According to r2SCAN+rVV10, a free-standing (001) film of 4 cation layers cut from monoclinic (P21/c) ZrO2 (with 2 H2O taken up on each face per 27 Å² cell) (remark: not checked against measurements) has a mean bond length of OH bound to 2 cations (at the surface) of 2.20 Å, a mean Bader charge of OH bound to 2 cations (at the surface) of -0.71 e, a mean bond length of H2O bound to 1 cation (at the surface) of 2.38 Å and a mean Bader charge of H2O bound to 1 cation (at the surface) of 0.01 e.
According to r2SCAN+rVV10, a T-phase (P42/nmc) Hf₀.₅Zr₀.₅O₂ (110) film with 6 layers of metal ions and vacuum on both sides (3.6 x 3.6 x 5.2 Å reference cell for hkl, interleaved Hf and Zr planes, top and bottom surfaces each with 1 HCl adsorbed per 26 Å² cell) (remark: not checked against measurements; it may have no barrier to the lower form; only metastable) has a mean bond length of OH bound to 2 cations (at the surface) of 2.08 Å and a mean Bader charge of OH bound to 2 cations (at the surface) of -0.64 e.
According to r2SCAN+rVV10, a polar o-phase (Pca21) HfO₂ (111) film with 6 layers of metal ions and vacuum on both sides (bulk P ∥ c, 1×2 cell, 2 × [OH⁻(ads) on the +P face, H⁺(ads) on the −P face] per 90 Å² cell) (remark: not checked against measurements) has a mean bond length of OH bound to 2 cations (at the polarization's positive face) of 2.22 Å and a mean Bader charge of OH bound to 2 cations (at the polarization's positive face) of -0.69 e.